DFT results

Q: What does r²SCAN shifted to the HSE06 gap give for NaLiThS3 in P21/m?
A: The photon energy at which the direct absorption coefficient reaches 1 μm⁻¹ is 3.62 eV, the theoretical absorption onset relative to the band gap is 0.35 eV, the photon energy at which the direct absorption coefficient reaches 10 μm⁻¹ is 4.06 eV, the direct absorption coefficient at 589 nm is 0.00 per μm and the ideal solar cell efficiency for a 0.5 μm thick absorber with direct absorption only is 0.8 %.

Q: What does r2SCAN meta-GGA give for Ga₅InZn in P4/mmm?
A: The per-atom electron population of the occupied Zn(3d) states is 9.9, the band center ε_3d − E_F of occupied Zn states is -7.87 eV, the per-atom electron population of the occupied In(5s) states is 1.1, the band center ε_5s − E_F of occupied In states is -4.86 eV, the per-atom electron population of the occupied In(5p) states is 1.7 and the band center ε_5p − E_F of occupied In states is -3.90 eV.